Computed values

According to r2SCAN meta-GGA, BaOsGeO6 [P-31c] (remark: doubtful: the gap is so narrow that the bands may be inverted) has an electron effective mass m* of 1.96 m₀. According to DFT (PBEsol), CsSrCaO6Br [R3] has an electron effective mass m* of 0.84 m₀. At the r2SCAN meta-GGA level, MgAgInSe2S [P1] (P1 chemical order, 56% hetero-pairs) shows an electron effective mass m* of 0.16 m₀. According to r2SCAN+D3(BJ), C12H10Cl2ZnN2O4 [P-1] has an electron effective mass m* of 2.56 m₀. According to DFT (PBEsol), a sheet of PbFBr has an electron effective mass m* of 0.41 m₀. At the HSE06 hybrid DFT level, RuIn3 [P42/mnm] shows an electron effective mass m* of 0.64 m₀. According to DFT-LDA, zinc-blende Si0.5Ge0.5 [F-43m] (+2% axial strain along [001] at fixed cross-section) has an electron effective mass m* of 0.27 m₀. According to rVV10, C18H14O2Se2 [P-1] (remark: doubtful) has an electron effective mass m* of 1.09 m₀.